{"compound": "zinc-blende Si₀.₅Ge₀.₅", "method": "LDA", "V/N [Å³/atom]": 20.6}
{"compound": "monoclinic ReS₄W", "space_group": "P2₁/m", "system": "under 6 GPa pressure", "method": "vdW-DF-cx", "V/N [Å³/atom]": 16.3}
{"compound": "orthorhombic Mg₇PbSe₆Te₂", "space_group": "Amm2", "system": "+1.2% [001] uniaxial strain", "method": "PET-MAD-S 1.6 (machine-learned potential)", "V/N [Å³/atom]": 29.6}
{"compound": "rhombohedral ordered Al₀.₈In₀.₂N", "space_group": "R3̄m", "method": "MACE-MPA-0 (machine-learned potential)", "V/N [Å³/atom]": 9.3}